Simulation summary

HgPbBaO2Br2(0 1 0) (Cm) (6.2-Å-thick slab) was studied in HISS+SOC, where its computed bandgap energy equals 4.01 eV. Ti2TaC3(10-10) (P-3m1) (10.7-Å-thick slab) was studied in hybrid DFT (HSE06), where its computed bandgap energy equals 0.00 eV. Sb2H8IBr (P4mm) was studied in DSH, where its computed bandgap energy equals 4.71 eV. SnAg2(1 0 0) (I4/mmm) (3.6-Å-thick slab) was studied in PBEsol+D3, where its computed bandgap energy equals 0.00 eV. Within N12, ZnHgMg2Se4(1 0 0) (I-42m) (5.9-Å-thick slab) is found to have a computed bandgap energy of 0.96 eV. The (010) surface of Pt5NiGeSi2 (Amm2) (17.3 Å film) was studied in hybrid DFT (HSE06), where its computed bandgap energy equals 0.00 eV. Within DFT (r2SCAN), BaYSe2H (P4/mmm) is found to have a computed bandgap energy of 1.94 eV. WCa2SeO8 (P2/c) was studied in hybrid DFT (HSE06), where its computed bandgap energy equals 5.63 eV. Within DFT (r2SCAN), Cu3YLa2O6 (C2/m) is found to have a computed bandgap energy of 2.79 eV. RuMoNb3(0 0 1) (Cmcm) (9.0-Å-thick slab) was studied in DFT (r2SCAN), where its computed bandgap energy equals 0.00 eV. The (010) surface of Mg5CdS6 (C2/m) (11.1 Å film) was studied in HSE12, where its computed bandgap energy equals 2.79 eV. Ca3SrGe2 (Pmc2_1) was studied in HSEsol+SOC, where its computed bandgap energy equals 0.79 eV. Within hybrid DFT (HSE06), In2PtSc (I4/mmm) is found to have a computed bandgap energy of 0.00 eV. Within HSEsol, a (110) film of PtGdSi (thickness: approx. 7 Å) is found to have a computed bandgap energy of 0.00 eV. AlSeCl (P3m1) was studied in r2SCAN+D3(BJ), where its computed bandgap energy equals 4.16 eV. SnTi2N(11-20) (R3m) (7.7-Å-thick slab) was studied in HSE12s, where its computed bandgap energy equals 0.00 eV. AgF2H(11-20) (R-3m) (5.5-Å-thick slab) was studied in HSE06@PBE, where its computed bandgap energy equals 4.07 eV. The (10-10) surface of Y2ZrZn3 (P-3m1) (8.4 Å film) was studied in hybrid DFT (HSE06), where its computed bandgap energy equals 0.00 eV. Ta4N3 (Fmmm) was studied in BEEF-vdW, where its computed bandgap energy equals 0.00 eV. Within DFT (LDA), Ge2Ga2Bi2SeS (Pm) (remark: doubtful: the gap is so narrow that the bands may be crossed or inverted) is found to have a computed bandgap energy of 0.09 eV. Within HSE12s, Zn3Zr2(1 0 0) (Fdd2) (6.9-Å-thick slab) is found to have a computed bandgap energy of 0.00 eV. Within hybrid DFT (HSE06), Cs2TeO2F4 (C2/m) is found to have a computed bandgap energy of 5.23 eV. SnGeIn4Te8 (C2/m) was studied in HISS (remark: doubtful: the cells may differ in a second way, such as a distortion that only some of them made, so their differences needn't come from the stated change), where its computed bandgap energy equals 0.00 eV. Within PBEsol+DMFT, Nb5O2 (I4/mmm) is found to have a computed bandgap energy of 0.00 eV.